Simulation summary

monoclinic BiMg7Te8 (Cm), two solute atoms near each other by DFT (r2SCAN) (remark: doubtful: the cell's symmetry or starting geometry may have kept it from a lower structure) -> binding energy E_b of the defect pair (negative for attraction) -1.433 eV
monoclinic Au18Pt2Pd13 (C2), long dopant–dopant distance by MACE-MPA-0 (machine-learned potential) -> binding energy E_b of the defect pair (negative for attraction) 0.070 eV
VIn7Se8 (Pm), middle pair by DFT (LDA) (remark: doubtful: it includes the strain energy of another functional's geometry) -> binding energy E_b of the defect pair (negative for attraction) -0.119 eV
Al4GaB7P12 (Cm), close pair by B3PW91 (remark: doubtful: it includes the strain energy of another functional's geometry) -> binding energy E_b of the defect pair (negative for attraction) -0.476 eV
triclinic Al2In5SiSb6 (P1), two solute atoms near each other by SCAN+rVV10 (remark: doubtful: it includes the strain energy of another functional's geometry) -> binding energy E_b of the defect pair (negative for attraction) 0.187 eV
triclinic Nb6CS7 (P1), two solute atoms near each other by r²SCAN+D3(BJ) (remark: doubtful: it includes the strain energy of another functional's geometry) -> binding energy E_b of the defect pair (negative for attraction) -1.319 eV
trigonal Pd7SeTe8 (P3m1), two solute atoms near each other by r²SCAN+SOC (remark: doubtful: it includes the strain energy of another functional's geometry) -> binding energy E_b of the defect pair (negative for attraction) -0.247 eV
triclinic Ta2In2CO7 (P-1), two solute atoms near each other by optPBE-vdW (remark: doubtful: it includes the strain energy of another functional's geometry) -> binding energy E_b of the defect pair (negative for attraction) -5.040 eV
monoclinic Pt4AlMg7 (C2/m), two solute atoms near each other by DFT (r2SCAN) (remark: doubtful) -> binding energy E_b of the defect pair (negative for attraction) -0.094 eV
triclinic Bi2Si3O8Br (P1), pair in the middle configuration by r²SCAN+rVV10 (remark: doubtful: the cells may be in different spin or electronic states, so their differences needn't come from the stated change) -> binding energy E_b of the defect pair (negative for attraction) -4.338 eV
orthorhombic Zr7LaSi4 (Imma), long dopant–dopant distance by rev-vdW-DF2 (remark: doubtful: it includes the strain energy of another functional's geometry) -> binding energy E_b of the defect pair (negative for attraction) -0.138 eV
tetragonal Hf3Sr3HO8 (I4), long dopant–dopant distance by DFT (LDA) (remark: doubtful: it includes the strain energy of another functional's geometry) -> binding energy E_b of the defect pair (negative for attraction) -0.146 eV
triclinic In6ZrY9 (P-1), two solute atoms near each other by hybrid DFT (HSE06) (remark: doubtful: it includes the strain energy of another functional's geometry) -> binding energy E_b of the defect pair (negative for attraction) -0.571 eV
triclinic Cu2As2ClF9 (P1), pair in the middle configuration by HSE06+D3(BJ) (remark: not the ground state; doubtful: it includes the strain energy of another functional's geometry) -> binding energy E_b of the defect pair (negative for attraction) -0.219 eV
triclinic AuY7O12 (P1), pair in the middle configuration by GAM (remark: doubtful: it includes the strain energy of another functional's geometry) -> binding energy E_b of the defect pair (negative for attraction) -1.161 eV
triclinic Hg2B23P10As10Sb5 (P1), pair in the middle configuration by DFT (PBEsol) (remark: doubtful: the cell isn't fully relaxed) -> binding energy E_b of the defect pair (negative for attraction) -0.680 eV